{"formula": "MgAu₂F₈", "sg": "P2₁/c", "xc": "r²SCAN", "mean onsite force constant of the magnesium atoms [N/m]": 162, "mean onsite force constant of the gold atoms [N/m]": 573, "mean onsite force constant of the fluorine atoms [N/m]": 157}
{"formula": "Ti2B3", "sg": "Cmcm", "xc": "r²SCAN", "mean onsite force constant of the titanium atoms [N/m]": 275, "mean onsite force constant of the boron atoms [N/m]": 273}
{"formula": "MnFe₃Te₄", "sg": "Cm", "xc": "r²SCAN", "mean onsite force constant of the manganese atoms [N/m]": 100, "mean onsite force constant of the iron atoms [N/m]": 98, "mean onsite force constant of the tellurium atoms [N/m]": 108}
{"formula": "Rb₂SiF₆", "sg": "Fm3̄m", "xc": "r²SCAN", "mean onsite force constant of the rubidium atoms [N/m]": 38, "mean onsite force constant of the silicon atoms [N/m]": 641, "mean onsite force constant of the fluorine atoms [N/m]": 173}
{"formula": "LaAs₂P", "sg": "Pm", "xc": "r²SCAN", "mean onsite force constant of the lanthanum atoms [N/m]": 123, "mean onsite force constant of the arsenic atoms [N/m]": 108, "mean onsite force constant of the phosphorus atoms [N/m]": 127}
{"formula": "InMoSbO₆", "sg": "P4₂nm", "xc": "r²SCAN", "mean onsite force constant of the indium atoms [N/m]": 279, "mean onsite force constant of the molybdenum atoms [N/m]": 414, "mean onsite force constant of the antimony atoms [N/m]": 501, "mean onsite force constant of the oxygen atoms [N/m]": 217}
{"formula": "BaSiAs₂", "sg": "I4̄2d", "xc": "r²SCAN+rVV10", "mean onsite force constant of the barium atoms [N/m]": 61, "mean onsite force constant of the silicon atoms [N/m]": 186, "mean onsite force constant of the arsenic atoms [N/m]": 132}
{"formula": "Zr₂Cu", "sg": "I4/mmm", "xc": "r²SCAN", "mean onsite force constant of the zirconium atoms [N/m]": 135, "mean onsite force constant of the copper atoms [N/m]": 45}
{"formula": "Ba₂SnS₃F₂", "sg": "Pnma", "xc": "r²SCAN", "mean onsite force constant of the barium atoms [N/m]": 90, "mean onsite force constant of the tin atoms [N/m]": 235, "mean onsite force constant of the sulfur atoms [N/m]": 110, "mean onsite force constant of the fluorine atoms [N/m]": 55}
{"formula": "K2Zr(BO3)2", "sg": "R-3m", "xc": "r²SCAN", "mean onsite force constant of the potassium atoms [N/m]": 51, "mean onsite force constant of the zirconium atoms [N/m]": 388, "mean onsite force constant of the boron atoms [N/m]": 604, "mean onsite force constant of the oxygen atoms [N/m]": 313}
{"formula": "Mg₆Se₅S", "sg": "C2/m", "xc": "r²SCAN", "mean onsite force constant of the magnesium atoms [N/m]": 64, "mean onsite force constant of the selenium atoms [N/m]": 95, "mean onsite force constant of the sulfur atoms [N/m]": 86}
{"formula": "Cd₂TeSe", "sg": "R3m", "xc": "r²SCAN+rVV10", "mean onsite force constant of the cadmium atoms [N/m]": 82, "mean onsite force constant of the tellurium atoms [N/m]": 114, "mean onsite force constant of the selenium atoms [N/m]": 103}